crystal	space group	system	functional	remark	result
Sn₃SSe₅	P3m1	lattice fixed to that of Pt₃SSe₅	GGA-PBEsol	-	density of states within about 0.2 eV of the Fermi energy 0.281 states/eV per atom
HfZr2N3	P-3m1	-	LDA (VWN)	-	density of states within about 0.2 eV of the Fermi energy 0.304 states/eV per atom
copper indium oxide	P4mm	under 3 GPa	GGA-PBEsol	-	density of states within about 0.2 eV of the Fermi energy 0.308 states/eV per atom; ⟨v_F⟩ 5.490 10⁵ m/s
Ru₂N	R3̄m	-	GGA-PBE	-	density of states within about 0.2 eV of the Fermi energy 1.085 states/eV per atom; ⟨v_F⟩ 4.293 10⁵ m/s
In₃GaSb₄	P3m1	under biaxial strain of +4.5% in the (0001) plane, other dimensions fixed	TPSS	doubtful	density of states within about 0.2 eV of the Fermi energy 0.047 states/eV per atom
δ-Pd₂Al₃	-	-	PW91	-	density of states within about 0.2 eV of the Fermi energy 0.243 states/eV per atom
LuTiAl2O6	P4/mmm	at 2.5 GPa	SCAN	-	density of states within about 0.2 eV of the Fermi energy 0.234 states/eV per atom; spin polarisation in the vicinity of the Fermi level 100 %; maximum local spin moment 1.021 μ_B
body-centered cubic gold	-	-	r²SCAN	doubtful	density of states within about 0.2 eV of the Fermi energy 0.274 states/eV per atom